[r²SCAN] Y2Au3GaAl4 [P-4m2, no. 115] (remark: metallic, and in good metals electrons carry most of the heat): electronic part of the thermal conductivity at 300 K derived from the electrical resistivity via the W–F law = 41 W m-1 K-1, Pugh's ratio B/G = 2.76, longitudinal acoustic velocity = 4.41 km/s, speed of sound (transverse waves) = 2.18 km/s, average elastic wave velocity v_m = 2.45 km/s, Θ_D = 272 K, κ_ph,min = 0.68 W m-1 K-1
[r2SCAN+rVV10] BiAs [Fm-3m, no. 225]: formation energy per atom = 0.0 eV/atom
[HSE] V2(PO4)3 [P-1, no. 2]: highest V on-site moment magnitude within atom-centered spheres = 0.79 μB
[r²SCAN] HfVP [Pnma, no. 62]: free-carrier plasma frequency = 2.80 eV, √⟨v_F²⟩ = 3.32 ×10⁵ m/s, bulk resistivity × electron mean free path = 22.2 ×10⁻¹⁶ Ω m², minimum plasma frequency = 2.57 eV, maximum plasma frequency = 2.92 eV, resistivity–mean free path product along the best axis = 20.0 ×10⁻¹⁶ Ω m²
[r2SCAN+rVV10] Sb2TeSe2 [R3m, no. 160], antimony-121 Mössbauer spectra: average isomer shift relative to InSb = -6.86 mm/s
[r2SCAN+rVV10] BaZnOTe [Cmcm, no. 63]: electron effective mass along a = 0.19 mₑ, electron effective mass along c = 0.63 mₑ, electron effective mass along b = 0.67 mₑ
[HSE] EuMn2O5 [Pbam, no. 55]: computed band-gap energy = 2.2 eV
[r2SCAN+rVV10 shifted to the HSE06 gap] BaAgInTe3 [P21/m]: static index of refraction (electronic only) = 2.83, high-frequency dielectric constant = 7.99, optical constant n at 589 nm = 3.24, zero-frequency electronic birefringence Δn(0) = 0.060, double refraction for 589 nm light = 0.104, photon energy at which the direct absorption coefficient reaches 1 μm⁻¹ = 1.27 eV